{"formula": "Y3PdCu2", "sg": "P4/mmm", "xc": "r2SCAN meta-GGA", "ρ × λ parallel to the c axis [10⁻¹⁶ Ω m²]": 14.64}